Computed values

With r2SCAN, we obtain for Na3BiZn2O6 (C2/m) a ΔH$_f$ of -1.56 eV atom⁻¹.

With r2SCAN, we obtain for CuF$_6$Ga (P4$_2$nm) a ΔH$_f$ of -2.24 eV atom⁻¹.

Calculations on SrF (strontium monofluoride) (Pm-3m) (spin-restricted) with PBE yield a ΔH$_f$ of -1.89 eV atom⁻¹.

With HSEsol, we obtain for BiCuK$_2$ (Cmcm) a ΔH$_f$ of -0.30 eV atom⁻¹.

With r2SCAN, we obtain for KSiBO4 (R3) a ΔH$_f$ of -2.70 eV atom⁻¹.

Calculations on CuGaLiNi (F-43m) with r2SCAN yield a ΔH$_f$ of -0.23 eV atom⁻¹.

Calculations on Mo$_2$NiO$_7$ (C2/c) with r2SCAN yield a ΔH$_f$ of -1.92 eV atom⁻¹.

With r2SCAN, we obtain for Pb3ZrTi2O9 (Pmm2) a ΔH$_f$ of -2.59 eV atom⁻¹.

Calculations on PbS$_4$SnSr$_2$ (P2/m) with r2SCAN+rVV10 yield a ΔH$_f$ of -1.49 eV atom⁻¹.

With r2SCAN+rVV10, we obtain for Ni$_2$Se$_3$Ta (P2$_1$/m) a ΔH$_f$ of -0.60 eV atom⁻¹.

With PBE, we obtain for LiCrCl4 (P2/c) a ΔH$_f$ of -1.35 eV atom⁻¹.

Calculations on CaMg2Sb2 (P-3m1) with r2SCANh yield a ΔH$_f$ of -0.93 eV atom⁻¹.